Q: What does DFT-r2SCAN give for an O vacancy with added N near the interface of amorphous Al2O3 on ZnO(11-20) (0.5 Å into the amorphous Al2O3 from interface 1) (remark: one site in one model; a lower structure may be missing; includes a wider rearrangement of the stack; not checked against measurements)?
A: The passivation energy ΔE_pass w.r.t. molecular N₂ at EF − E_VBM = Eg/2 in ZnO (< 0 if exothermic) is 2.48 eV and the defect passivation reaction energy from NH₃ evolving 3/2 H₂, exothermic negative, EF at midgap of ZnO is 3.47 eV.

Task: estimate the DFT-HSE06 result for V_O with added N near the a-SiO₂/a-InGaZnO₄ interface (depth in a-InGaZnO₄ = 3.3 Å, relative to interface 1) (remark: one site in one model; includes a wider rearrangement of the stack; a lower structure may be missing; the passivant doesn't stay bonded at the defect; an unsure charge correction; not checked against measurements).
Answer: passivation reaction energy at the midgap Fermi level of amorphous InGaZnO₄, chemical potential set by N₂ molecules (negative if exothermic) -1.09 eV and passivation reaction energy with NH₃ as source and 3/2 H₂ as by-product, EF at mid-gap of amorphous InGaZnO₄ (negative if exothermic) 0.02 eV